DFT results

Formula	Space group	System	Method	Result
Fe₆CoSi	P4/mmm	(110) in-plane biaxial strain of +0.5%	SevenNet-0 (machine-learned potential)	V/N 11.3 Å^3/atom
ScMn₂Ga₄	I4/mmm	-	r2SCAN	magnetic moment per atom 0.81 μ_B/atom